formula; space group; system; method; remark; calculated bandgap [eV]
ZrPtS4; #10; uniaxial strain ε = -3% along [010]; PBE0@PBE; -; 1.89
Nb3ZrCN3; #6; -; DFT-PBE; -; 0.00
ZrSn3Se8; #164; +1.5% biaxial strain parallel to (0001); PBE0@PBE; -; 1.37
ordered Hf0.2Zr0.4Ti0.4N; #12; (001)-plane biaxial strain: +2%, cell clamped out of plane; DFT-PBE; -; 0.00
MgMnTe2; #164; -; DFT (LDA); "not the ground state; doubtful: so small a gap may close between the k-points"; 0.06
Ga2AlP3; #156; -; revPBE; -; 1.72
Si5P6O25; #148; +3.6% biaxial strain parallel to (0001); SCAN; -; 5.89
Cs2CuNbSe4; Fddd; -; HSEsol; -; 2.53
Ca2SbCl; #156; -; HSE06@PBE; -; 1.89
PbSiGe2; #115; uniaxial strain ε = +1% along [110]; PW91; -; 0.00
PtSe2; -; sheet, -2.4% uniaxial strain in its plane, at right angles to a shortest lattice vector; DFT-HSE06; -; 1.82
ordered W0.5Mo0.5Si2; #3; -1.5% biaxial strain parallel to (001); DFT-PBEsol; -; 0.00